Computed values

Within vdW-DF-cx, orthorhombic ZrNb2Pd3Zn6 (Imm2) (remark: doubtful: it includes the strain energy of another functional's geometry) is found to have a heat of formation of -0.28 eV/atom.
Within AM05, cubic LaAlF6 (Fm-3m) is found to have a heat of formation of -3.79 eV/atom.
triclinic PdPtTe10 (P-1) was studied in DFT (LDA) (remark: doubtful: it includes the strain energy of another functional's geometry), where its heat of formation equals -0.14 eV/atom.
KSnAlF6 (P1) was studied in DFT-HSE06 (remark: doubtful: it includes the strain energy of another functional's geometry), where its heat of formation equals -3.08 eV/atom.
Within r2SCAN+D3(BJ), Zr6Si2P (P-62m) is found to have a heat of formation of -0.98 eV/atom.
Within DFT-HSE06, tetragonal BaNi2Si2N (I4/mmm) is found to have a heat of formation of -0.68 eV/atom.
triclinic In2AlGaS6 (P1) was studied in PBEsol+D3(BJ) (remark: doubtful: it includes the strain energy of another functional's geometry), where its heat of formation equals -0.79 eV/atom.
Within DFT (LDA), rhombohedral NaScCuAgCl6 (R3) (remark: doubtful: it includes the strain energy of another functional's geometry) is found to have a heat of formation of -1.50 eV/atom.
Within DFT-r2SCAN, rhombohedral Na2InRhCl6 (R3) is found to have a heat of formation of -1.39 eV/atom.
trigonal HgZnTe2 (P3m1) was studied in MS2 (remark: doubtful: it includes the strain energy of another functional's geometry), where its heat of formation equals -0.25 eV/atom.
cubic PdTl2Cl6 (Fm-3m) was studied in r2SCAN+SOC, where its heat of formation equals -0.89 eV/atom.
trigonal Ta2Nb2CN (P3m1) was studied in DFT-HSE06, where its heat of formation equals -0.84 eV/atom.
cubic ScZrRu2 (Fm-3m) was studied in SevenNet-l3i5 (machine-learned potential), where its heat of formation equals -0.67 eV/atom.
Within DFT-PBEsol, orthorhombic LaTaSe4 (Cmc21) is found to have a heat of formation of -1.11 eV/atom.
cubic RbCsHgTe (F-43m) was studied in DFT-HSE06, where its heat of formation equals -0.83 eV/atom.
hexagonal CaP (P-6m2) was studied in DFT-HSE06 (remark: doubtful: it includes the strain energy of another functional's geometry), where its heat of formation equals -1.14 eV/atom.